{"compound": "amorphous SiO2 surface with 4.1 OH groups per nm²", "system": "band of the scissor of CH2 bonded to two C (2 modes per cell) at the reacting site after the step O-H* + SiMe3(NC4H8) → O-SiMe2(NC4H8)* + CH4, A_cell = 1.5 nm²", "method": "rev-vdW-DF2", "remark": "such values missed their lab check in r2SCAN+rVV10; one small patch, and a learned potential made the glass; the product may have lower forms", "mean harmonic wavenumber weighted by IR intensity [cm⁻¹]": 1439}
{"compound": "beta-Ga2O3", "space_group": "#12", "system": "silicon substitutional on gallium next to a zinc substitutional on gallium (Si_Ga–Zn_Ga), charge 0, at a 4-fold site of Ga, C1 symmetry, local vibrational mode: the 2nd highest of 4, mainly a stretch of O-Si", "method": "r2SCAN meta-GGA", "remark": "its lab check passed, but had no case like this", "harmonic frequency [cm⁻¹]": 874, "harmonic frequency with the defect's ²⁸Si replaced by ³⁰Si [cm⁻¹]": 864, "ω_harm (¹⁶O→¹⁸O, one O at 1.65 Å from defect Si) [cm⁻¹]": 859}
{"compound": "Si(110) surface with all other sites capped by H", "system": "band of the Si-H stretch of SiH bonded to three Si (2 modes per cell) at the reacting site after the step PH3(g) → PH2* + H* (at two bonded surface atoms (bare Ge and bare Ge)), A_cell = 1.3 nm²", "method": "r²SCAN+rVV10", "remark": "the product may have lower forms", "mean harmonic wavenumber weighted by IR intensity [cm⁻¹]": 2164, "band position with Morse anharmonic correction [cm⁻¹]": 2085, "harmonic frequency with H replaced by D [cm⁻¹]": 1556}
{"compound": "hydroxylated monoclinic HfO2(-111), with 2.3 terminal OH and 2.3 bridging OH per nm²", "system": "band of the antisymmetric deformation of CH3 bonded to C (4 modes per cell) at the reacting site after the step O-H* + AlEt3 → O-AlEt2* + C2H6, 1.3 nm² cell", "method": "DFT (PBEsol)", "remark": "such values missed their lab check in r2SCAN+rVV10; the product may have lower forms", "mean harmonic wavenumber weighted by IR intensity [cm⁻¹]": 1415}
{"compound": "β-Si3N4(0001) with 6.0 NH2 and 6.0 NH per nm²", "system": "band of the N-H stretch of hydrogen-bonded NH2 bonded to Hf and Si (one mode per cell) at the reacting site after the step N-HfCl2(NH2)* + NH3 → N-HfCl(NH2)2* + HCl (earlier: HfCl4 binds at N-H and loses Cl as HCl, then NH3 replaces the grafted group's Cl with NH2, releasing HCl), 1.5 nm² cell", "method": "DFT (PBEsol)", "remark": "such values missed their lab check in r2SCAN+rVV10; the product may have lower forms", "harmonic vibrational frequency [cm⁻¹]": 2963}
{"compound": "alpha-GaN", "system": "boron substitutional on gallium next to a vacant gallium site (B_Ga–Va_Ga), charge 0, C1 symmetry, local vibrational mode: the 6th highest of 6, mostly of atoms other than the defect's B, in a phonon gap", "method": "r2SCAN meta-GGA", "remark": "its lab check passed, but had no case like this; the ground state's spin is unsure", "harmonic frequency [cm⁻¹]": 361, "harmonic wavenumber ν̃ after ¹¹B → ¹⁰B isotope substitution of the defect boron atom [cm⁻¹]": 362, "harmonic vibrational frequency with one ¹⁴N atom 1.59 Å from the defect's B replaced by ¹⁵N [cm⁻¹]": 355}
{"compound": "pristine Ru(0001)", "system": "band of the rock of CH2 bonded to N and Ru (mixed with the twist of CH2 bonded to N and Ru; one mode per cell) at the reacting site after the step NMe2* → MeN=CH2* + H* (earlier: NMe2 is adsorbed alone), A_cell = 1.0 nm²", "method": "rev-vdW-DF2", "remark": "such values missed their lab check in r2SCAN+rVV10; the product may have lower forms", "harmonic vibrational frequency [cm⁻¹]": 614}
{"compound": "amorphous InGaZnO4 surface with 6.9 OH groups per nm²", "system": "band of the O-H stretch of hydrogen-bonded OH bonded to two Zn (one mode per cell) at the reacting site after the step O-H* + Si(OEt)4 → O-Si(OEt)3* + EtOH, A_cell = 1.2 nm²", "method": "r²SCAN+rVV10", "remark": "such values missed their lab check in r2SCAN+rVV10; one small patch, and a learned potential made the glass; the product may have lower forms", "harmonic vibrational frequency [cm⁻¹]": 3567, "harmonic frequency with H replaced by D [cm⁻¹]": 2598}
{"compound": "4H-SiC", "space_group": "P63mc", "system": "B on C's site next to B on Si's site, 4H polytype, charge 0, Cs symmetry, local vibrational mode: the highest of 2, mostly of atoms other than the defect's B and B, in a phonon gap", "method": "PBEsol at r²SCAN's lattice", "remark": "its lab check passed, but had no case like this", "harmonic frequency [cm⁻¹]": 678}
{"compound": "bare Mo(110)", "system": "band of the antisymmetric deformation of CH3 bonded to three Mo (mixed with the umbrella of CH3 bonded to three Mo; the lower in wavenumber of 2 such; one mode per cell) at the reacting site after the step NMe2* → NMe* + CH3* (earlier: NMe2 is adsorbed alone), 1.1 nm² cell", "method": "r²SCAN+rVV10", "remark": "such values missed their lab check in r2SCAN+rVV10; the product may have lower forms", "harmonic vibrational frequency [cm⁻¹]": 1295, "harmonic frequency with H replaced by D [cm⁻¹]": 951}
{"compound": "cubic O3Sc2", "space_group": "#206", "system": "magnesium substitutional on scandium next to a nitrogen substitutional on oxygen (Mg_Sc–N_O), charge +3, C1 symmetry, local vibrational mode: the highest of 2, mainly a stretch of O-N", "method": "PBEsol at r²SCAN's lattice", "remark": "its lab check passed, but had no case like this", "harmonic frequency [cm⁻¹]": 1130}
{"compound": "diamond-cubic Ge", "space_group": "Fd-3m", "system": "Bi on Ge's site next to Si on Ge's site, at the measured lattice, charge +1, C3v symmetry, local vibrational mode: the 2nd highest of 2, mainly a stretch of Bi-Si", "method": "RPBE", "harmonic mode frequency ω (64-site supercell, Brillouin zone sampled at one point) [cm⁻¹]": 329}
{"compound": "Ir(111) surface with a (2×2) overlayer of O in fcc hollows at 0.25 ML coverage", "system": "band of the C-H stretch of CH2 bonded to two C (the highest in wavenumber of 3 such; 2 modes per cell) at the reacting site after the step Ru(EtCp)2 → C14H17Ru* + H* (Ru(EtCp)2 dissociates at a C-H bond of an ethyl's CH3), A_cell = 1.0 nm²", "method": "DFT (PBEsol)", "remark": "such values missed their lab check in r2SCAN+rVV10; the product may have lower forms", "mean harmonic wavenumber weighted by IR intensity [cm⁻¹]": 2939}
{"compound": "2H-Se2W", "system": "molybdenum substitutional on tungsten next to interstitial hydrogen (Mo_W–H_i), 2H polytype, at the measured lattice, charge +1, Cs symmetry, local vibrational mode: the 3rd highest of 3 found about its light atoms", "method": "HSE06 hybrid DFT", "harmonic frequency [cm⁻¹]": 774}
{"compound": "Si0.5Ge0.5(100), with OH on each dimer's Si and H on its Ge, on alternate sides of the row", "system": "band of the Si-O stretch of OH bonded to Si (mixed with the bend of OH bonded to Si; motion of the slab's own bonds; the higher in wavenumber of 2 such; 2 modes per cell) at the reacting site before the step O-H* + MoO2Cl2 → O-MoO2Cl* + HCl, 1.2 nm² cell", "method": "r²SCAN+rVV10", "remark": "one random arrangement of the alloy", "mean harmonic wavenumber weighted by IR intensity [cm⁻¹]": 886}
{"compound": "hydroxylated α-Al2O3(0001) surface with 15.3 bridging OH groups per nm²", "system": "gain peak (mostly the bend of OH bonded to two Al and Ru) in the infrared difference spectrum (after less before, reacting groups only, field normal to the surface, 20 cm-1 line width) of the step Ru(chd)(CO)3 → Ru(chd)(CO)2* + CO (chd = 1,3-cyclohexadiene), A_cell = 1.4 nm²", "method": "r²SCAN+rVV10", "remark": "such values missed their lab check in r2SCAN+rVV10; the product may have lower forms", "harmonic vibrational frequency [cm⁻¹]": 1107}
{"compound": "pristine Cu(110)", "system": "band of the antisymmetric C-H stretch of CH3 bonded to Si (6 modes per cell) at the reacting site after the step SiMe3(NMe2) → SiMe3* + NMe2*, A_cell = 1.1 nm²", "method": "DFT (PBEsol)", "remark": "such values missed their lab check in r2SCAN+rVV10; the product may have lower forms", "mean harmonic wavenumber weighted by IR intensity [cm⁻¹]": 3004}
{"compound": "wurtzite AlN", "space_group": "#186", "system": "boron substitutional on aluminum next to a zirconium substitutional on aluminum (B_Al–Zr_Al), charge +1, C1 symmetry, further mode above the host's phonon bands: the only one calculated, largest on an N with 4 Al as neighbours", "method": "r2SCAN meta-GGA", "remark": "the structure may be metastable in r2SCAN; the defect has a further local mode, which wasn't calculated", "harmonic frequency [cm⁻¹]": 944}
{"compound": "hexagonal La2O3", "space_group": "#164", "system": "nitrogen substitutional on oxygen next to a vacant lanthanum site (N_O–Va_La), charge +1, at a 4-fold site of O, C1 symmetry, local vibrational mode: the 2nd highest of 3, an asymmetric O-N-O stretch", "method": "RPBE at r²SCAN's lattice", "remark": "its lab check passed, but had no case like this", "harmonic frequency [cm⁻¹]": 786}
{"compound": "fluorite CaF2", "system": "oxygen substitutional on fluorine next to a native fluorine interstitial (O_F–F_i), charge -1, C3v symmetry, local vibrational mode: the 3rd highest of 3, mostly of atoms other than the defect's O and F", "method": "RPBE at r²SCAN's lattice", "remark": "may lie within the host's longitudinal optical band", "harmonic frequency [cm⁻¹]": 450}
{"compound": "zinc-blende InP", "system": "carbon substitutional on phosphorus next to an oxygen substitutional on phosphorus (C_P–O_P), charge 0, Cs symmetry, local vibrational mode: the 4th highest of 6", "method": "r2SCAN meta-GGA", "remark": "the structure may be metastable in r2SCAN", "harmonic frequency [cm⁻¹]": 391, "harmonic wavenumber after ¹⁶O → ¹⁸O isotopic substitution of the defect's oxygen [cm⁻¹]": 371}
{"compound": "pristine Al(111)", "system": "band of the symmetric N-C stretch of CH3 bonded to N (one mode per cell) at the reacting site after the step SiMe3* → SiMe2* + Me* (earlier: SiMe3(NMe2) dissociates at its bond to NMe2), A_cell = 1.1 nm²", "method": "rev-vdW-DF2", "remark": "such values missed their lab check in r2SCAN+rVV10; the product may have lower forms", "harmonic vibrational frequency [cm⁻¹]": 877}
{"compound": "cubic O3Y2", "space_group": "#206", "system": "aluminum substitutional on yttrium next to a nitrogen substitutional on oxygen (Al_Y–N_O), charge 0, C1 symmetry, local vibrational mode: the 2nd highest of 2, mainly a stretch of O-Al", "method": "PBEsol at r²SCAN's lattice", "remark": "its lab check passed, but had no case like this; may lie within the host's longitudinal optical band", "harmonic frequency [cm⁻¹]": 606}